WC predicts that ZrAs [Fm-3m, no. 225] has a near-Fermi-level density of states (DOS, window half-width ≈ 0.2 eV) of 0.496 states/eV per atom and an average band velocity magnitude at EF of 7.364 10⁵ m/s.
optB88-vdW gives SrZn2N2 [P2/m] (+0.8% uniaxial strain along [100]) a near-Fermi-level density of states (DOS, window half-width ≈ 0.2 eV) of 0.216 states/eV per atom, an E_strained − E_unstrained of 0.265 meV per atom and a uniaxial stress σ (positive in tension) of 0.727 GPa.
DFT-PBEsol gives AlB2-type HfB2 [P6/mmm] (+2.4% biaxial strain in the (0001) plane) a near-Fermi-level density of states (DOS, window half-width ≈ 0.2 eV) of 0.111 states/eV per atom, an E_strained − E_unstrained of 20.18 meV per atom and an average in-plane normal stress (+ tensile, − compressive) of 13.46 GPa.
DFT-PBE predicts that AgIn2 [R3m, no. 160] has a near-Fermi-level density of states (DOS, window half-width ≈ 0.2 eV) of 0.396 states/eV per atom.
DFT-PBE gives cubic Laves phase HfW2 (+2% uniaxial deformation along [111]) a near-Fermi-level density of states (DOS, window half-width ≈ 0.2 eV) of 0.431 states/eV per atom, an E_strained − E_unstrained of 5.981 meV per atom and a uniaxial stress σ (positive in tension) of 5.336 GPa.
LAK gives Ni4GeSi3 [Pm, no. 6] a near-Fermi-level density of states (DOS, window half-width ≈ 0.2 eV) of 0.240 states/eV per atom.
DFT-PBEsol gives Hf3Pt [P63/mmc, no. 194] (10 GPa) a near-Fermi-level density of states (DOS, window half-width ≈ 0.2 eV) of 0.934 states/eV per atom.
LAK gives MoW2 [Fmmm] a near-Fermi-level density of states (DOS, window half-width ≈ 0.2 eV) of 0.399 states/eV per atom.
r2SCAN+SOC predicts that Th3Si2 [P4/mbm, no. 127] ((100)-plane biaxial strain: +1%) has a near-Fermi-level density of states (DOS, window half-width ≈ 0.2 eV) of 0.795 states/eV per atom.
DFT-PBEsol predicts that Co2Ag2In3Al3 [Pm, no. 6] ((001)-plane biaxial strain: -3%) (remark: doubtful) has a near-Fermi-level density of states (DOS, window half-width ≈ 0.2 eV) of 0.338 states/eV per atom and an E_strained − E_unstrained of 15.04 meV per atom.
DFT-PBEsol gives CoAgGaSb [Pmn21, no. 31] a near-Fermi-level density of states (DOS, window half-width ≈ 0.2 eV) of 0.576 states/eV per atom.
WC gives AgGa [Pm-3m] a near-Fermi-level density of states (DOS, window half-width ≈ 0.2 eV) of 0.359 states/eV per atom and an average band velocity magnitude at EF of 11.59 10⁵ m/s.
DFT (LDA) predicts that BiSe [P63/mmc] has a near-Fermi-level density of states (DOS, window half-width ≈ 0.2 eV) of 0.498 states/eV per atom, an average band velocity magnitude at EF of 8.517 10⁵ m/s and a ΔE (vs. P-3m1 phase) of 184.0 meV per atom.
rSCAN predicts that AgAl [P-6m2] has a near-Fermi-level density of states (DOS, window half-width ≈ 0.2 eV) of 0.218 states/eV per atom and an average band velocity magnitude at EF of 10.40 10⁵ m/s.
rSCAN gives RhCo3 [P-6m2, no. 187] a near-Fermi-level density of states (DOS, window half-width ≈ 0.2 eV) of 0.844 states/eV per atom, an average band velocity magnitude at EF of 3.671 10⁵ m/s, a spin polarization near the Fermi level of -60.02 % and a maximum spin magnetic moment on a single atom of 1.961 μ_B.
DFT-PBE gives TiNb2MoN4 [P-3m1, no. 164] a near-Fermi-level density of states (DOS, window half-width ≈ 0.2 eV) of 0.410 states/eV per atom.
optB88-vdW predicts that B2 ScAg has a near-Fermi-level density of states (DOS, window half-width ≈ 0.2 eV) of 0.853 states/eV per atom and an average band velocity magnitude at EF of 4.283 10⁵ m/s.
DFT (LDA) predicts that CaFe2PAs [I4mm, no. 107] has a near-Fermi-level density of states (DOS, window half-width ≈ 0.2 eV) of 0.443 states/eV per atom.
DFT-PBE gives K2BiNbO6 [Pmm2, no. 25] (remark: doubtful) a near-Fermi-level density of states (DOS, window half-width ≈ 0.2 eV) of 0.152 states/eV per atom.
PW91 predicts that HfCoGe2Si2 [R3m, no. 160] has a near-Fermi-level density of states (DOS, window half-width ≈ 0.2 eV) of 0.297 states/eV per atom.
DFT-PBEsol gives La2Co2AlAs [P4mm, no. 99] (under biaxial strain of +1.5% in the (001) plane, other dimensions fixed) a near-Fermi-level density of states (DOS, window half-width ≈ 0.2 eV) of 0.695 states/eV per atom, a spin polarization near the Fermi level of 6.19 % and a maximum spin magnetic moment on a single atom of 0.689 μ_B.
SCAN predicts that IrNiCuAl [P4mm] has a near-Fermi-level density of states (DOS, window half-width ≈ 0.2 eV) of 0.618 states/eV per atom and an average band velocity magnitude at EF of 3.417 10⁵ m/s.
DFT-PBEsol gives FeCo2 [P-6m2, no. 187] ((0001)-plane biaxial strain: +2.4%) a near-Fermi-level density of states (DOS, window half-width ≈ 0.2 eV) of 1.446 states/eV per atom, a spin polarization near the Fermi level of -29.87 %, a maximum spin magnetic moment on a single atom of 2.242 μ_B, an E_strained − E_unstrained of 12.93 meV per atom and an average in-plane normal stress (+ tensile, − compressive) of 7.552 GPa.
DFT (LDA) predicts that TiMoN2 [P4/mmm, no. 123] has a near-Fermi-level density of states (DOS, window half-width ≈ 0.2 eV) of 0.548 states/eV per atom and an average band velocity magnitude at EF of 5.672 10⁵ m/s.